First-principles data

According to r²SCAN+rVV10, Al₂Ti₂NiCoRh₂ in Cmmm has a calculated bandgap of 0.00 eV. At the DFT-PBE level, the Al₃SbAs₂ (11-20) surface in P3m1 (film thickness 4.2 Å) shows a calculated bandgap of 1.76 eV.